Calculated properties

| Formula | Space group | Method | Result |
|---|---|---|---|
| Cu2 Hf1 S4 Zn1 | I-4 | DFT-PBEsol | lattice constant a 5.332 Å; lattice constant c 10.82 Å |
| Cd1 Hg1 S1 Se1 | R3m | DFT-PBE | volume 28.4 Å³/atom |